First-principles data

## YSeS (space group P21/c)
r²SCAN results
wavelength at the reflectance minimum: 700 nm
reflectance at the local minimum of the reflection spectrum: 42 %

## Ca2InBiAs (space group P2_1/m)
r²SCAN+rVV10 results
reflectivity at 450 nm: 38 %
reflectivity at 550 nm: 43 %
reflectivity at 633 nm: 51 %
reflectivity at 650 nm: 52 %

## CuAgGa2 (space group R3m)
r²SCAN results
interband imaginary permittivity ε″ at 3 eV: 9.8
interband imaginary permittivity ε″ at 5 eV: 5.1

## RbTl2In3F12 (space group R-3m)
r²SCAN results
dNN(In–F): 2.03 angstrom
dNN(Tl–F): 2.53 angstrom
dNN(Rb–F): 2.93 angstrom